DFT results

formula	symmetry	functional	computed energy band gap [eV]
YBiThO6	Imm2	HSE06 hybrid DFT	1.2